r2SCAN with HSE06 band edges gives H_i in cubic perovskite barium zirconate (at the chemical potential limit most favorable to the defect) a defect formation energy ΔHD,q (q = +1, EF = EV) of -1.43 eV and a defect formation energy ΔHD,q (q = -1, EF = EV) of 6.37 eV.

r2SCAN+rVV10 predicts that the (010) facet of orthorhombic indium(III) telluride (In2Te3) (#44) (terminated by a half layer of Te over Te and In) has a surface energy per unit area of 0.61 J m-2.

r2SCAN with HSE06 band edges predicts that Sn_Ca in orthorhombic Ca2Al2Sn2O9 (#60) (remark: further charges may be stable) has a zero-phonon line (ZPL) for hole capture at q = 0 of 2.96 eV, a lattice relaxation energy for hole capture by the 0 charge state of 1.07 eV, an average phonon energy ⟨ħω⟩ for hole trapping at a defect of charge 0 of 58 meV, a lower limit of the Huang-Rhys parameter for hole capture at q = 0 of 18.5, a classical barrier for nonradiative hole capture in charge state 0 of 0.83 eV and a PL peak position for radiative hole capture by the 0 charge state of 1.89 eV.

r2SCAN with HSE06 band edges predicts that C_N in monoclinic LiBeN (#14) has a full width at half maximum of the emission band at 300 K for hole capture at charge -1 of 0.59 eV.

DFT (r2SCAN) gives a disordered solid solution of LaTi1.5Cr0.5Al20 (#227) a volume of 16.9 A^3/atom.

r2SCAN+rVV10 gives triclinic La2SiO4I2 (#2) an exfoliation energy (E_exf) of 12.3 meV/Å², a layer exfoliation energy (ΔE_exf) of 25 meV per atom, a single-layer ionisation potential of 6.99 eV and a depth of the monolayer conduction band minimum below the vacuum level of 3.26 eV.

hybrid DFT (HSE06) predicts that Cr_Si in 3C-silicon carbide has a zero-phonon line energy E_ZPL for capture of an electron by the defect with charge +1 of 2.05 eV, a relaxation energy for electron capture in charge state +1 of 0.33 eV, an average vibrational quantum for electron capture by a centre of charge +1 of 94 meV, a lower limit of the Huang-Rhys parameter for electron capture at q = +1 of 3.5, a classical activation energy for non-radiative electron capture by a centre of charge +1 of 2.28 eV and a peak emission energy Eem for electron capture at charge +1 (if radiative) of 1.73 eV.

DFT (r2SCAN) predicts that the (10-10) surface of CaZn2F6 (P-31m) (ending in 2 F over Zn) has an E_CBM − ESS (lowest unoccupied surface state) of 0.16 eV and a mean in-plane tensile surface stress of 0.6 N/m.

RPA+ on HSE06's orbitals predicts that migration of the silver interstitial in zinc-blende ZnS (+1 charge state) (remark: this method missed its lab check) has a migration energy for three-dimensional diffusion of 0.32 eV.

hybrid DFT (HSE06) predicts that the (001) facet of gillespite II (BaFeSi4O10) (terminated by Ba over 2 O, from the bulk band edges) has a VBM depth below vacuum of 3.54 eV.

r2SCAN with HSE06 band edges gives Si_B in takedaite (calcium orthoborate) a full width at half maximum of the emission band at 300 K for hole capture at charge 0 of 0.86 eV.

r2SCAN+rVV10 with HSE06 band edges predicts that Vac_Sb in zinc-blende aluminum antimonide (at the chemical potential limit most favorable to the defect) (remark: further charges may be stable) has a defect formation energy ΔHD,q (q = +1, EF = EV) of 2.79 eV, a defect formation energy ΔHD,q (q = 0, EF = EV) of 3.48 eV, a defect formation energy ΔHD,q (q = -1, EF = EV) of 4.29 eV, a defect formation energy ΔHD,q (q = -2, EF = EV) of 5.29 eV and a defect formation energy ΔHD,q (q = -3, EF = EV) of 6.32 eV.

DFT (r2SCAN) gives the (010) surface of Sc6AsS5 (C2/m) (ending in Sc2S2 over Sc2AsS) an out-of-plane displacement of outer sulfur atoms (positive away from the slab centre) of 0.08 Å and an out-of-plane displacement of outer scandium atoms (positive away from the slab centre) of -0.21 Å.

hybrid DFT (HSE06) predicts that a Vac_W-Cl_Se pair in 2H-tungsten diselenide has a (0/-) thermodynamic transition level above the valence band edge of 0.51 eV, a (0/-) thermodynamic transition level below the conduction band edge of 0.93 eV, a (-/2-) thermodynamic transition level above the valence band edge of 1.02 eV and a (-/2-) thermodynamic transition level below the conduction band edge of 0.43 eV.

DFT (r2SCAN) gives the (001) surface of Mg13Co (C2/m) (ending in half a plane of Mg over Mg and 2 Mg) a work function Φ of 3.54 eV.

DFT (r2SCAN) predicts that a single phosphorus impurity atom in C15 TiCo2 (#227) (remark: it replaces Co; with a chemical potential of 0.0 eV for the replaced atom) has a dissolution energy from the elemental solute of -1.61 eV.

DFT (r2SCAN) predicts that a disordered solid solution of BaZr0.2Si0.8(PO4)2 (#12) has a mean Zr–O NN distance of 2.06 Å and a mean Si–O NN distance of 1.77 Å.

DFT (r2SCAN) predicts that neutral Va_V in filled Re3B-type V3PN (8f position, fractional coordinates 0, 0.37, 0.05, vanadium-rich environment) has an E_f (unrelaxed) of 2.09 eV and a change in total magnetic moment of 0.0 μ_B.

r2SCAN+rVV10 with HSE06 band edges gives Vac_Cd in orthorhombic Mg2CdSeS2 (#36) (at the chemical potential limit most favorable to the defect) a defect formation energy at mid-gap of 2.33 eV.

r2SCAN with HSE06 band edges predicts that Al_Si in monoclinic BaRh2Si9 (#15) (Wyckoff site 8f, x = 0.13, y = 0.46, z = 0.39, optimal growth conditions for forming this defect) has a defect formation energy ΔHD,q (q = 0, EF = EV) of 0.89 eV and a defect formation energy ΔHD,q (q = -1, EF = EV) of 0.90 eV.

hybrid DFT (HSE06) gives F on N's site next to a vacancy of Ga in wurtzite GaN (P63mc) (remark: shallow levels aren't counted) a maximum stable charge of 2 e and a minimum stable charge of -1 e.

hybrid DFT (HSE06) gives As_Hf in NASICON-type NaHf2(AsO4)3 a (+/-) thermodynamic transition level above the valence band edge of 2.86 eV and a (+/-) thermodynamic transition level below the conduction band edge of 3.33 eV.

hybrid DFT (HSE06) gives a (100)-oriented orthorhombic BaZnGeSe4 surface (#40) (terminated by a half layer of Ba over Se, from the bulk band edges) a VBM depth below vacuum of 4.57 eV.

r2SCAN with HSE06 band edges predicts that N_O in beta-La2WO6 (Wyckoff position 4a at (0.0, 0.29, 0.82), chemical potentials most favourable to the defect) has a defect formation energy at mid-gap of 1.64 eV.

hybrid DFT (HSE06) predicts that N on O's site in SrSeO3 (P21/m) (site 2e at 0.83 0.25 0.89) has a (+/0) thermodynamic transition level above the valence band edge of 1.81 eV, a (+/0) thermodynamic transition level below the conduction band edge of 3.34 eV, a (0/-) thermodynamic transition level above the valence band edge of 2.10 eV and a (0/-) thermodynamic transition level below the conduction band edge of 3.05 eV.

DFT (r2SCAN) predicts that the (001) facet of orthorhombic scandium monosilicide (ScSi) (#62) (terminated by Sc over Si) has a mean in-plane tensile surface stress of 0.6 N/m.

r2SCAN+rVV10 with HSE06 band edges predicts that Vac_Zn in tetragonal ordered Cd0.25Zn0.75Se (#115) (2f site at (0.5, 0.5, 0.26)) (remark: further charges may be stable) has an unpaired electron number in the q = +2 state of 0.00, an unpaired electron number in the q = -1 state of 1 and an unpaired electron number in the q = -2 state of 0.00.

r2SCAN with HSE06 band edges predicts that Fe_Si in orthorhombic disilicon dinitride oxide (Si2ON2) (#36) has a zero-phonon line energy E_ZPL for capture of an electron by the defect with charge 0 of 4.88 eV, a relaxation energy for electron capture in charge state 0 of 0.80 eV, an average vibrational quantum for electron capture by a centre of charge 0 of 104 meV, a lower limit of the Huang-Rhys parameter for electron capture at q = 0 of 7.7, a classical activation energy for non-radiative electron capture by a centre of charge 0 of 5.20 eV and a peak emission energy Eem for electron capture at charge 0 (if radiative) of 4.08 eV.

hybrid DFT (HSE06) gives Vac_As in orthorhombic CdAsP (#24) a (+/0) thermodynamic transition level above the valence band edge of 1.13 eV and a (+/0) thermodynamic transition level below the conduction band edge of 0.01 eV.

DFT (r2SCAN) gives paired Ge-on-Ir and Ir-on-Ge antisites in tetragonal LaIrGe3 (#107) (charge: 0) a close anti-site pair energy of 1.54 eV.

DFT (r2SCAN) predicts that a (101)-oriented orthorhombic Sc2Ge3 surface (#71) (terminated by a half layer of Ge over Sc) has a surface energy per unit area of 1.03 J m-2.

DFT (r2SCAN) predicts that a F_i-Sn_In pair in cubic indium(III) oxide (remark: Sn_In–F_i(+1) is lower with its parts further apart) has a (+/0) thermodynamic transition level above the valence band edge of -0.01 eV.